Simulation summary

The (001) facet of PbLaO$_{2}$Cl in P2$_{1}$/m, No. 11 (d$_{slab}$ = 15.8 Å) was studied in WC (remark: doubtful: it includes the strain energy of another functional's geometry), where its surface energy equals 0.4 J/m².
Within optB88-vdW, a neutral Ti-on-Sn antisite in Ti2NbSn in P4/mmm (32-atom cell) is found to have a density of states within about 0.4 eV of the Fermi level of 1.030 states/eV per atom.
The (110) surface of Zr4CoAg in P4/mmm (9.0 Å film) was studied in vdW-DF-C09, where its net magnetic moment equals 0.0 μB per atom.
The (100) facet of Fe-Pd-Ni compound FePdNi in I4mm, No. 107 (d$_{slab}$ = 3.9 Å) was studied in DFT-HSE06, where its density of states within about 0.2 eV of the Fermi level equals 0.377 states/eV per atom and its spin polarisation near the Fermi level equals -30.24 %.